Computed values

crystal & case & functional & remark & result \\
\hline
polar orthorhombic (Pca21) ZrO2 with Y on 12.5% of the cation sites and compensating vacancies on 3.12% of the O sites & (001) film at 0% biaxial strain, one quasi-random Zr28Y4O62 cell & r²SCAN+rVV10 & a more distorted form of the stress-free polar phase is lower & unit-cell volume per cation site 34.72 Å3; average anion off-centering along the polar direction, relative to the fluorite sites 0.243 Å; average biaxial film stress σf (compressive negative) 0.0 GPa \\
amorphous oxide of In and Ga in the atomic ratio 1:5 & H atom (of a hydroxyl; nearest O at 1.001 and 2.83 Å; its O has Ga at 1.86 Å (which has 4 O), In at 2.11 Å (6 O)) at interstitial H (charge -1; as a hydroxyl; nearest metals Ga at 2.2 Å, Ga at 2.3 Å, In at 2.7 Å, Ga at 3.3 Å and Ga at 3.6 Å) & LAK on r²SCAN geometries & such values missed their lab check, which had only other elements; a learned potential made the glass; the structure isn't a minimum in HSE06; it may ionize in a larger cell; metals trap two of the electrons, and in HSE06 such forms are almost never as stable as charge +1 & ²H quadrupolar coupling constant (C_Q) 0.208 MHz; asymmetry parameter of the nuclear quadrupole interaction 0.09 \\